Computed values

- intermetallic CaHfPt₂ in P4/mmm, lattice parameters set to CaHfNi₂ values: PBEsol ρab (phonon-limited, 300 K) 11.49 micro-ohm cm, phonon contribution to the c-axis resistivity at room temperature 14.82 micro-ohm cm, e-ph coupling constant 0.357, electronic mean free path ℓ at room temperature 8.998 nm
- TaSn in P6/mmm: PBEsol ρab (phonon-limited, 300 K) 28.38 micro-ohm cm, phonon contribution to the c-axis resistivity at room temperature 94.25 micro-ohm cm, e-ph coupling constant 0.374, electronic mean free path ℓ at room temperature 5.887 nm